Simulation summary

Formula, Case, Functional, Remark, "Filled KS defect level referenced to the conduction-band minimum, charge -1 [eV]"
H_O in low-density a-InGaZnO₄ (5.24 g/cm³), mean over 5 sites with 1 In + 1 Ga + 1 Zn around the site, HSE06, "a learned potential made the glass; not checked against measurements; leaves out levels buried in the valence band; some of its traps are shallow in r2SCAN, and may ionise in a larger cell", -0.85